Calculated properties

DFT-r2SCAN gives the Σ9 (11 11 -1)/(-1-11)[1-10] asymmetric tilt grain boundary in fcc Ir a shortest Ir–Ir interatomic distance of 2.38 Å.